Relaxed structures from a DFT study of these cases:
- C on O's site with added H near the interface of amorphous HfO2 on amorphous InGaZnO4
- C on O's site near the interface of amorphous HfO2 on amorphous InGaZnO4

They can include metastable forms and reference structures, such as a clean host or a free molecule. Learned potentials proposed many of the starting structures, and made any amorphous part.

A periodic cell (Ga20Hf40In20O160Zn20), relaxed in r2SCAN:
260
Lattice="11 0 0 0 11 0 0 0 26.3517" pbc="T T T"
O 7.876 1.184 0.09
O 6.055 8.426 0.136
In 1.747 9.348 0.243
O 5.241 0.096 0.439
O 4.404 5.711 0.426
Ga 0.787 4.392 0.675
O 3.447 8.281 0.702
O 10.278 5.583 0.806
Zn 5.269 2.047 0.942
In 9.63 2.099 0.946
O 0.193 7.955 1.208
O 7.625 9.852 1.534
Zn 6.912 7.433 1.578
O 7.118 5.367 1.742
In 4.915 9.598 1.826
In 1.907 1.087 1.895
O 0.67 2.853 1.918
O 1.786 5.431 1.94
In 9.693 9.574 1.892
O 0.816 10.275 1.91
O 3.622 2.263 2.058
Ga 8.964 5.487 2.143
Zn 7.331 0.657 2.16
In 3.685 6.588 2.182
O 8.678 7.407 2.353
O 9.325 0.793 2.646
O 6.36 2.291 2.58
Ga 0.713 6.848 2.596
O 9.154 3.659 2.659
Zn 2.915 3.859 2.789
O 3.324 10.595 2.761
O 5.355 7.787 2.854
Zn 6.201 4.173 3.062
O 2.109 7.825 3.275
O 4.465 4.896 3.449
Ga 1.85 9.705 3.529
O 5.892 10.782 3.476
Zn 4.521 1.234 3.554
O 10.439 5.958 3.648
In 0.068 3.858 3.752
O 10.212 9.241 3.957
O 1.289 0.672 4.078
Zn 8.258 2.539 4.098
O 1.95 3.981 4.483
In 9.083 7.532 4.502
In 10.258 0.331 4.576
O 7.436 6.136 4.918
In 5.744 7.382 4.859
Ga 6.865 10.49 4.944
O 10.161 2.594 5.114
O 6.78 3.404 5.053
O 8.225 0.741 5.293
O 3.887 2.003 5.291
O 3.853 6.603 5.317
O 2.326 9.586 5.344
O 7.384 8.776 5.38
In 3.661 4.449 5.548
In 2.232 0.696 6.004
Ga 3.012 8.05 6.021
Zn 5.545 2.157 6.169
Ga 7.084 4.833 6.194
O 0.023 10.669 6.442
O 6.03 0.131 6.461
O 9.707 7.57 6.662
Ga 10.701 3 6.845
O 4.723 8.529 6.799
Zn 0.389 8.817 6.758
O 5.383 5.001 6.983
O 0.197 4.744 7.079
O 1.666 7.404 7.068
Ga 7.878 1.031 7.195
O 1.106 1.889 7.479
O 8.4 4.881 7.487
In 7.993 8.584 7.511
O 3.002 4.108 7.608
Ga 9.912 5.942 7.568
O 6.62 2.311 7.739
Ga 5.007 10.166 7.682
O 3.283 10.849 7.713
O 9.357 2.115 7.776
Zn 1.879 5.659 7.801
Zn 5.019 6.872 7.831
O 8.552 10.507 8.096
In 10.652 0.411 8.373
O 6.766 7.323 8.506
Ga 4.542 4.389 8.825
O 0.779 9.468 8.779
Zn 2.25 2.604 8.894
In 7.785 3.51 9.05
O 3.61 6.166 9.137
Ga 2.495 10.111 9.236
O 5.94 10.49 9.216
O 10.612 6.433 9.255
O 4.183 2.68 9.511
O 6.163 4.744 9.74
Zn 5.731 1.455 9.754
Ga 0.071 8.195 9.944
O 3.792 8.953 9.895
O 7.649 1.622 10.147
O 2.159 0.548 10.253
O 10.156 0.515 10.332
O 9.395 3.832 10.324
O 9.342 8.617 10.322
In 8.057 10.456 10.305
In 6.523 6.723 10.513
Ga 3.255 7.305 10.627
O 1.472 2.974 10.661
Ga 9.891 5.519 10.746
O 1.526 7.875 11.065
Ga 5.037 9.857 11.088
O 6.604 8.769 11.171
O 4.922 0.661 11.362
In 3.364 1.971 11.502
In 9.29 2.067 11.464
O 8.324 6.175 11.519
Zn 0.767 0.387 11.55
O 4.653 6.718 11.735
Ga 1.556 4.237 11.941
O 0.229 5.493 11.953
O 3.408 4.103 12.07
In 8.723 8.33 12.37
O 8.389 10.44 12.399
O 0.292 9.896 12.619
O 6.62 1.933 12.715
O 4.257 9.38 12.763
O 10.733 1.581 12.908
Zn 7.9 4.762 12.918
Ga 4.458 5.292 12.931
O 7.925 2.604 13.007
Ga 1.083 8.327 13.031
O 2.494 1.15 13.283
O 6.113 4.703 13.434
O 2.071 6.76 13.476
O 10.391 7.536 13.495
Zn 5.675 8.388 13.524
Zn 9.858 10.882 13.582
O 1.147 3.934 13.75
O 7.389 7.724 13.799
Zn 3.242 10.431 14.01
O 9.357 4.801 14.122
Hf 0.159 5.758 14.158
Hf 1.095 2.059 14.442
Hf 6.873 1.458 14.642
O 4.176 5.579 14.79
O 1.868 8.916 14.764
O 8.561 0.381 15.097
O 5.065 2.463 15.193
Hf 3.015 7.211 15.28
Zn 8.334 7.193 15.346
O 4.779 8.316 15.337
O 0.4 0.298 15.501
Hf 5.764 4.404 15.489
O 10.401 2.711 15.648
O 7.509 3.092 15.644
O 5.83 0.038 15.755
O 1.506 5.855 15.819
O 3.159 10.804 15.948
O 2.371 2.514 16.024
O 9.981 6.236 16.038
O 7.179 5.734 16.09
Hf 9.093 4.319 16.178
Hf 9.751 1.043 16.511
Hf 4.251 1.331 16.619
O 7.721 8.566 16.651
Hf 1.346 9.843 16.654
Hf 5.845 9.216 16.766
O 2.453 7.95 17.18
O 10.825 8.385 17.155
O 10.898 4.347 17.492
O 5.282 4.401 17.454
Hf 0.582 6.541 17.479
Hf 1.754 3.439 17.685
O 5.238 7.541 17.921
O 10.421 10.678 17.873
O 8.309 4.618 18.031
O 5.735 1.548 18.063
O 9.249 2.08 18.193
Hf 6.669 6.065 18.201
Hf 9.079 8.886 18.186
O 2.255 10.434 18.321
O 3.385 2.347 18.378
O 5.049 10.029 18.52
O 2.106 5.285 18.582
O 7.949 10.542 18.589
O 0.905 2.131 18.87
Hf 3.53 8.59 19.014
O 8.097 7.276 19.053
Hf 5.168 3.269 19.195
Hf 9.83 3.896 19.246
O 10.566 6.116 19.285
Hf 9.62 0.611 19.628
O 1.61 7.863 19.68
Hf 6.27 0.353 19.771
Hf 2.479 0.892 19.777
O 5.822 5.283 19.808
O 9.948 8.858 20.038
O 6.805 2.53 20.181
O 4.502 1.323 20.432
Hf 1.377 5.864 20.416
O 8.626 4.88 20.529
O 0.432 0.209 20.625
O 4.228 7.641 20.638
O 2.945 9.975 20.624
O 9.621 2.363 20.717
O 4.071 3.878 20.816
O 0.422 4.142 20.763
Hf 9.235 6.8 20.866
O 8.112 0.25 20.957
Hf 0.744 9.177 21.08
O 5.958 9.992 21.444
O 2.21 2.034 21.487
Hf 4.669 5.758 21.616
Hf 7.559 3.603 21.711
O 0.141 7.069 21.756
O 7.858 7.895 21.832
Hf 0.312 2.369 21.891
O 2.543 6.003 22.021
Hf 4.104 2.391 22.341
O 6.514 5.246 22.317
Hf 4.16 9.27 22.26
Hf 7.874 9.84 22.404
O 2.054 8.746 22.627
O 10.051 9.571 22.603
O 4 0.267 22.857
O 6.167 2.496 22.872
O 8.958 5.726 22.855
O 5.058 7.442 23.078
O 8.773 2.925 23.203
O 4.142 4.345 23.224
O 0.528 0.893 23.458
O 0.43 3.49 23.532
Hf 1.519 7.011 23.48
Hf 7.254 6.784 23.562
O 8.514 0.173 24.05
O 7.221 8.84 24.124
O 3.255 2.181 24.327
Hf 9.663 4.503 24.334
Hf 10.384 10.454 24.396
Hf 7.337 2.067 24.543
O 3.968 9.31 24.519
O 6.125 0.391 24.558
O 0.094 6.07 24.625
O 2.94 6.389 24.73
Hf 4.129 0.289 24.874
O 5.896 5.928 24.883
O 0.614 8.665 24.923
Hf 1.18 2.097 24.995
Hf 3.942 4.378 25.179
O 8.484 6.487 25.247
Hf 4.583 7.465 25.305
O 8.123 3.769 25.465
O 5.535 3.126 25.726
Hf 7.252 10.104 25.811
O 10.659 3.329 25.888
Hf 10.151 7.326 25.892
O 9.3 9.306 25.94
O 10.843 0.787 25.967
O 2.181 3.761 25.983
O 2.393 0.407 26.104
Zn 6.712 4.836 26.275
